single adatom of Ru on Ta(110) with one quarter of its top-layer sites taken by Ga
functional: r2SCAN+rVV10
remark: this method missed its lab check on metal adatoms; the added element's arrangement is assumed
Eb of the adatom relative to the free atom (negative = bound): -6.701 eV

TiN(001)/m-HfO2(010)/TiN(001) stack with 3.7 extra O atoms per nm², Hf atom (bonded to 6 O at 2.06 to 2.19 Å; 2.6 Å from the defect's centre; 2.9 Å into the monoclinic HfO2(010) from the electrode's outer plane) at interstitial H (2.2 Å into the monoclinic HfO2(010) from the electrode's outer plane) in a stack
functional: PBEsol ΔSCF on r2SCAN geometries
remark: atoms' shifts narrowly missed their lab check; one small model of the interface; the shift's zero is unsure by a few tenths of an eV; the frozen core made Hf's shifts 21% too large in test molecules
BE(Hf 4f) − mean BE(Hf 4f in defect-free monoclinic HfO2(010), 3–5.5 Å from the metal): 0.20 eV
Hf 4f core-level shift in the initial-state approximation, referenced to the average over sites 3–5.5 Å from the metal in defect-free m-HfO2(010): 0.34 eV
screening part of the Hf 4f XPS chemical shift, measured from the mean line position 3–5.5 Å away from the metal in (010)-oriented monoclinic HfO2 with the defect absent: -0.14 eV